zinc-blende indium monophosphide, Mg_In–Be_In, net charge 0 e / DFT (r2SCAN) / average partial charge from Bader analysis of 2 indium atoms 5.4 Å away from the defect center: 0.82 e / QTAIM charge of a single In atom 6.2 Å away from the defect centre: 0.82 e / QTAIM charge of a single In atom 6.6 Å away from the defect centre: 0.78 e
monoclinic HfO2 (P21/c), In on Hf's site next to a vacancy of O, charge -3, on the O site with 3 Hf at 2.04 to 2.14 Å, atom: In with 4 O at 2.14 to 2.77 Å, part of the defect / DFT (r2SCAN) (remark: the vacancy's electrons may be shared out unevenly) / ground-state Bader charge of In: 0.77 e
excess In atom in non-crystalline HfO2, for q = 0, averaged over cells with only the lowest-energy site of each counted / DFT (r2SCAN) (remark: a learned potential made the glass; charge or spin leaves the guest in some cells) / electrons lost by In according to Bader charge analysis: 0.71 e / total spin moment M_tot: 1 μB
bare, distorted (100) surface of cubic TaN, In atom (bonded to 3 C, and to N of the surface) of intact adsorbed InMe3, at a coverage of 0.65/nm² / r2SCAN on r2SCAN+rVV10 geometries (remark: the thin slab distorts; the surface is metastable, as it has a lower form; at best metastable, as a reacted form is lower) / Bader charge on In in the ground state: 1.25 e / Bader atomic charge q(In) in the core-hole final state, hole charge counted: 1.55 e / increase in the adsorbate's Bader electron population with the core hole (an overestimate of the charge transfer): 0.51